MgI2O6 [P3] was studied in SevenNet-0 (machine-learned potential) (remark: doubtful: it includes the strain energy of another functional's geometry), where its formation energy equals -0.98 eV per atom.

Within PET-OMat-S (machine-learned potential), the (100) face of TiO2-B (slab thickness = 5.9 Å) is found to have a surface energy of 0.38 J/m². Experiment gives TiO2 (rutile, P42/mnm) a mean surface energy of 2.2 J/m² (anhydrous surface).

Within DFT-PBEsol, neutral N(i) in zirconium titanium nitride (ZrTi2N3) [P-3m1] (24-atom simulation cell) is found to have a largest shift of a host atom of 0.642 Å.

Within DFT-r2SCAN, Mg(Ge) in ordered Si0.5Ge0.5 [R-3m] (sublattice concentration 1/14) is found to have a substitution energy of 1.87 eV.

The (11-20) surface of MgCdTe2 [P3m1] (9.1 Å film) was studied in DFT-PBEsol, where its mean distance to the nearest neighbour equals 2.751 Å, its distance between the film's outermost nuclei equals 7.335 Å and its shortest distance between two atoms equals 2.724 Å.

ordered Sn0.2Si0.3Ge0.5 [C2] was studied in GFN1-xTB (tight binding), where its bulk modulus equals 74 GPa.

Within DFT-PBEsol, Mg2CuZnO4 [Pmmm] is found to have a calculated band gap of 0.00 eV.

The (010) face of tantalum oxide (Ta2O5) [Pmmn] (slab thickness = 6.6 Å) was studied in DFT-PBE, where its surface energy equals 0.63 J/m².

Within PBE+D3(BJ), the (11-20) surface of wurtzite ZnTe [P63mc] (8.5 Å film) is found to have an ionization energy of 5.07 eV. Experimentally, ZnTe (cubic) has an ionisation energy of 5.76 eV (298 K, photoelectric threshold).

Ag6AlIn5O12 [P-31m] was studied in HSEsol, where its calculated band gap equals 1.77 eV.

Si3HfO8 [Pmmm] was studied in DFT-PBE (remark: doubtful: it includes the strain energy of another functional's geometry), where its formation energy equals -2.65 eV per atom.

Y substituting for Zr in ZrO2 [P42/nmc] (1 in 8) was studied in DFT-PBE, where its net spin moment of the cell equals 0.942 μB and its largest spin moment on one atom equals 0.064 μB.

Ta(Y) in YAg2 intermetallic [I4/mmm] (sublattice concentration 1/9) was studied in DFT-PBE (remark: doubtful: it includes the strain energy of another functional's geometry), where its substitution energy equals 2.85 eV.

lead zirconium titanium oxide (Pb2ZrTiO6) [Imm2] was studied in SevenNet-0 (machine-learned potential), where its formation energy equals -2.40 eV per atom.

Within rev-vdW-DF2, a freestanding sheet of PbC2O4 [P-1] (2L) is found to have a calculated band gap of 2.86 eV.

Bi substituting for Se in Cu2AlGaSe4 [I-4] (1 in 16) was studied in PET-OMat-S (machine-learned potential), where its substitution energy equals 2.19 eV.

The (001) face of pyrite-type CuSe2 (slab thickness = 12.0 Å) was studied in PET-OMat-S (machine-learned potential), where its surface energy equals 0.14 J/m².

The (100) face of titanium platinum silicide (TiPtSi2) [Pmn2_1] (slab thickness = 8.1 Å) was studied in revPBE, where its density of states within about 0.2 eV of the Fermi level equals 0.466 states/eV per atom.

Neutral V(Si) (next to 2 Ge, 3 Si and 5 Ti) in ordered TiGe0.5Si1.5 [C2] (36-atom cell, μi = μi(pure element)) was studied in PET-OMAD-S (machine-learned potential), where its formation energy equals 2.21 eV.

The (11-20) surface of CoPdNi [P3m1] (5.2 Å film) was studied in EAM (force field), where its surface energy equals 1.88 J/m².

hafnium nickel germanide (HfNiGe2) [Pmn2_1] was studied in DFT-r2SCAN, where its density of states within about 0.2 eV of the Fermi level equals 0.361 states/eV per atom.

The (11-20) face of rhombohedral GeTe (slab thickness = 8.3 Å) was studied in DFT (LDA), where its electron affinity equals 4.10 eV. When GeTe (R3m) is measured, the electron affinity is 4.2 eV (2e+20 carriers per cm³, from Al-Al2O3-GeTe junction, tunnelling).

The (010) face of NiCoGeSi [Pmc2_1] (slab thickness = 11.8 Å) was studied in DFT-PBE, where its work function equals 4.27 eV.

Within DFT-PBEsol, the (100) surface of CoNiSi2 [Pmn21] (9.4 Å film) is found to have a mean distance to the nearest neighbour of 2.228 Å, a distance between the film's outermost nuclei of 7.689 Å and a shortest distance between two atoms of 2.180 Å.